Calculated properties

compound & symmetry & case & functional & remark & result \\
\hline
H-passivated Ge(100)-2×1 with each dimer atom bonded to one H & - & reaction SiH3Me → SiH2Me* + H* (SiH3Me = methylsilane), 1.28 nm² cell, gas at 10 Pa & transition-state theory on HSE06-D3(BJ)//r²SCAN+rVV10 & r2SCAN+rVV10 missed its lab check on sticking probabilities; with estimated vibrations & log10 of the forward rate constant from the adsorbed state (s⁻¹) at 250 °C -5.5 \\
h-BN-like AlN with 4.17% Yb substitution on the cation sublattice, layers constrained to be planar & - & stress-free, one quasi-random Al46Yb2N48 cell & HSE06 on r²SCAN+rVV10 geometries & not checked against measurements; 4f levels left out & valence-band maximum relative to that of the wurtzite phase, aligned at the anions 1.25 eV; CBM relative to wurtzite CBM (aligned at the anions) 0.27 eV \\
2H-WS$_2$ & P6$_3$/mmc & $\mathrm{C_{i}}$ center & G0W0 from r²SCAN + r²SCAN+rVV10 relaxation energies & a lower state may be missing; not converged with the cell's size; not checked against measurements & E(0/1-) - E$_{VBM}$ 0.68 eV; E(1-/2-) - E$_{VBM}$ 1.34 eV \\
reaction MoOF$_4$* + Al* → MoOF$_3$* + AlF* on the Mo(110) surface & - & - & rev-vdW-DF2 & - & d$_{TS}$(Mo-F), breaking bond 2.13 Å; F–Al distance in the transition state, forming bond 2.35 Å; transition-state imaginary-mode wavenumber with immobile slab atoms, sign dropped 100 cm⁻¹; Bader charge on the adsorbate in the transition state (net) -1.46 e; zero-point vibrational energy correction to the forward reaction barrier -0.02 eV \\
TiH(CH$_3$)Cl$_2$ adsorbed on the Al-terminated (110) surface of γ-TiAl & - & - & RPBE//rev-vdW-DF2 & the same calculation in rev-vdW-DF2 missed its lab check & ΔE$_{form}$ (ref. Ti(s), CH$_4$(g), HCl(g), H$_2$(g)) -2.99 eV \\
the gas-phase ion-pair formation e⁻ + TaH → Ta⁺ + H⁻ + e⁻ & - & - & PBE0-D3(BJ)//ωB97X-D3(BJ) & not checked against measurements; includes a large, rough spin-orbit shift; a ground state's spin is unsure; an atom's spin-orbit lowering may be too small & thermochemical threshold at 0 K 9.13 eV \\
amorphous multicomponent oxide with In, Ga and Zn cations in a mole ratio of 2:3:1 & - & Ga atom (bonded to 5 O; 2.99 Å from the defect) at interstitial H (charge -1; as H on metal; nearest metals Ga at 1.6 Å, Zn at 1.7 Å, Ga at 2.5 Å, Ga at 3.0 Å and In at 3.0 Å) & LAK on r²SCAN geometries & such values missed their lab check; a learned potential made the glass; usually not the lowest form at this charge; includes a lasting rearrangement of the glass & C_Q (e²qQ/h) of ⁷¹Ga -9.0 MHz \\
HOCl-induced Ge–Ge bond oxidation in a Ge(GeH$_3$)(OH)$_2$-GeH$_3$ cluster modeling elemental Ge under aqueous conditions & - & 3 further explicit waters, etchant at 1 mol/L, multistep oxidation & r²SCAN-D4/SMD//B3LYP-D4 & this method missed its lab check; the change with temperature is unreliable; B3LYP-D4 and ωB97M-V disagree, so the saddle may be misplaced; ωB97M-V's barriers for Ge and SiGe are far above those from measured etch rates & log10 of the Eyring rate constant per bond (s⁻¹) at 80 °C and 1 M etchant 3.0 \\
the gas-phase dissociative ionization e⁻ + TiCp2Cl → TiCp2⁺ + Cl + 2 e⁻ & - & - & r²SCAN-D4//ωB97X-D3(BJ) & not checked against measurements & thermochemical threshold at 0 K 10.18 eV \\
the aqueous oxidation of the Si-B bond of Si(OH)3-BH3⁻ (a cluster model of boron-doped silicon) by H2O2 & - & 3 further explicit waters, etchant at 1 mol/L, one-step oxidation & DLPNO-CCSD(T)/CBS//B3LYP-D4 plus ωB97M-V/SMD solvation & this method missed its lab check & ΔG of the reactant complex vs. separated reactants (25 °C) 22.2 kJ/mol; Gibbs energy of the transition state relative to the separated reactants (Si-O forms, B-O forms, Si-B breaks, O-O breaks and H transfer, 25 °C) 121.1 kJ/mol; ΔG of the product complex vs. separated reactants (25 °C) -486.1 kJ/mol \\
diffusion of the Al self-interstitial along the metastable form of the Σ5 (310)[001] symmetric tilt grain boundary in θ-CuAl2 & - & - & RPBE & not checked against measurements; metastable, as the host can rebuild around the defect; the defect's lowest form includes an antisite, and might come apart; a path might leave an antisite behind; may depend on the cell's width & activation energy for migration along [1$\bar{3}$0] 0.67 eV; excess migration barrier over bulk for the easiest direction -0.22 eV; migration barrier in the easiest direction minus the bulk's, plus the segregation energy -1.37 eV \\
oxygen vacancy (V_O) in amorphous gallium zinc oxide with Ga:Zn = 5:1 & - & 174-atom sample no. 6 & HISS & a learned potential made the glass; not checked against measurements & long-range E$_m$ from the lowest-energy site in the +2 charge state 1.89 eV \\
an isolated pair of neutral Li and In atoms & - & lowest electronic state found, positive if the In end is positive & scalar-relativistic r²SCAN & - & dipole moment μ at an interatomic distance of 0.1 Å -0.48 D; dipole moment μ at an interatomic distance of 0.125 Å -0.54 D; dipole moment μ at an interatomic distance of 0.15 Å -0.57 D; dipole moment μ at an interatomic distance of 0.2 Å -0.51 D; dipole moment μ at an interatomic distance of 0.25 Å -0.57 D; dipole moment μ at an interatomic distance of 0.3 Å -0.66 D \\
gas-phase fragmentation pathway [FeI]⁻ → [I]⁻ + Fe & - & - & ωB97M-V//ωB97X-D3(BJ) & not checked against measurements & energy of dissociation at 0 K 0.92 eV \\
the gas-phase reaction TaCpCl4 → TaCpCl3 + Cl & - & - & ωB97M-V//PBE0-D3(BJ) & - & bond dissociation enthalpy (BDE) at 298 K 318.4 kJ/mol; Gibbs free energy change of the reaction at 298 K and 1 bar 269 kJ/mol; Gibbs free energy change of the reaction at 500 K and 1 bar 235 kJ/mol; Gibbs free energy change of the reaction at 700 K and 1 bar 203 kJ/mol \\
h-BN-like Al$_{0.67}$Sc$_{0.33}$N with 8.33% La substitution on the cation sublattice, layers constrained to be planar & - & clamped to the wurtzite phase's (0001) plane at +3% biaxial strain, one quasi-random Al28Sc16La4N48 cell & r²SCAN+rVV10 & - & average effective coordination number of N 3.8; mean bond distance of N to its bonded neighbours 1.990 Å \\
wurtzite GaN & P63mc & P on N's site next to interstitial N, in its lowest form at each charge & DD-r²SCAN & not checked against measurements & algebraically smallest eigenvalue of P$_{ij}$, the elastic dipole tensor, in the -1 charge state with E$_F$ at the valence-band edge (positive if the crystal expands) 27.8 eV; intermediate principal value of the elastic dipole tensor (positive = expansive) for charge state -1, Fermi level at the VBM 28.7 eV; most positive principal value of the elastic dipole tensor for charge state -1, Fermi level pinned at the VBM (positive for an expansive defect) 31.1 eV \\
(001) SnF$_4$ surface & - & reaction Sn* + 4 F* + 3 CH3SH(g) → Sn vacancy + SnF(SCH3)3(g) + 3 HF(g) at a top Sn atom (originally bonded to 6 F), 1.65 nm² cell & r²SCAN+rVV10 & this method missed its lab check on which materials etch & ΔE$_{overall}$ per atom removed 3.99 eV \\
threefold-coordinated Si atom (O_3≡Si•) near the interface of SiO$_2$ on polar 4H-SiC faces & - & 4.6 Å into the amorphous SiO2 from interface 1, the Si face, (0001), of 4H-SiC against SiO2, total charge 0, reaction: Si• + H2O → Si-OH + H & r2SCAN & one path at one site in one model; not checked against measurements & E$_{IS}$ − E(DB⁰) − E(H$_2$O, gas) -0.25 eV; energy of the final state with respect to the neutral dangling bond plus free H$_2$O -0.73 eV \\
amorphous SiO2 with 4.1 OH per nm² & - & C atom (in C4H10OSi; bonded to 3 H and O) of the adsorbed product of the step O-H* + O-Si(nPr)(OMe)2* → (O)2Si(nPr)(OMe)* + MeOH (earlier: Si(nPr)(OMe)3 binds at O-H and loses OMe as MeOH), coverage 0.69 per nm² & PBEsol ΔSCF on r²SCAN+rVV10 geometries & its lab check passed, but had no case like this; one small patch, and a learned potential made the glass; the surface is metastable, as it has a lower form; the product may have lower forms & binding energy E$_b$ of the carbon 1s level with respect to the vacuum level of the surface without adsorbates (calibrated to one measured line) 292.38 eV \\
the aqueous oxidation of the Si-Si bond of Si(SiH3)2(OH)-SiH3 (a cluster model of silicon) by H2O2 with H3O⁺ & - & 3 further explicit waters, etchant at 1 mol/L, its parts already together, one-step oxidation & PBE0-D3(BJ)/SMD//B3LYP-D4 & this method missed its lab check & Gibbs free energy barrier at 25 °C (largest rise from the reactants or any preceding minimum) 102.1 kJ/mol; decadic logarithm of the Eyring–Polanyi rate per bond in s⁻¹ at 25 °C with the pre-formed etchant complex at 1 mol dm⁻³ -5.1 \\
SiH$_3$O⁻ + Zn DEA channel of gaseous Zn(OSiH$_3$) & - & - & B2GP-PLYP-D3(BJ)//ωB97X-D3(BJ) & not checked against measurements & thermochemical threshold at 0 K -1.05 eV \\
gaseous RuI & - & name: ruthenium monoiodide & ωB97M-V//ωB97X-D3(BJ) & - & energy change on structural relaxation of the cation after vertical ionization -0.02 eV; energy of the relaxed anion relative to the anion at the neutral geometry -0.15 eV \\
β-Si$_3$N$_4$ & - & $\mathrm{C_{i}}$ center, charge +1, spin 1/2, about C1 symmetry, nucleus: N with 3 Si at 1.71 to 1.73 Å, 2.77 Å from the atom with the most spin & HSE06 & - & p-orbital spin population in the atom's PAW sphere 0.014 electrons \\